DFT results

gas-phase reaction SnMe3(NEtMe) → SnHMe3 + MeN=CHMe
functional: CCSD(T)//PBE0-D3(BJ)
remark: not checked against measurements
ΔH_298K for the reaction: 73.8 kJ mol⁻¹

gas-phase reaction In(acac)3 + HF → InF(acac)2 + Hacac, acac: acetylacetonato
functional: PBE0-D3(BJ)
remark: not checked against measurements
ΔH_298K for the reaction: 31.7 kJ mol⁻¹
reaction entropy change at 298 K, 1 bar: 68 J/(mol K)